Simulation summary

According to HSE06, H on Se's site in γ-InSe in R3m (on the 3a site with 3 In neighbours at a mean 2.65 Å) has a shortest H–In separation, defect charge +1 of 2.03 Å and a displacement of H from the lattice site in charge state +1 of 1.02 Å.
At the HSE06 level, the $\mathrm{H_{P}}$ defect in ordered InAs$_{0.25}$P$_{0.75}$ in No. 215 (ordered phase of the alloy) shows a shortest H–In separation, defect charge +2 of 2.03 Å and a displacement of H from the lattice site in charge state +2 of 1.01 Å.